Crystal & Functional & Single-axis rms displacement u$_{rms}$ (Ga, 0 K) [Å] & Single-axis rms displacement u$_{rms}$ (Sb, 0 K) [Å] \\
\hline
GaSb & r²SCAN+rVV10 & 0.045 & 0.038 \\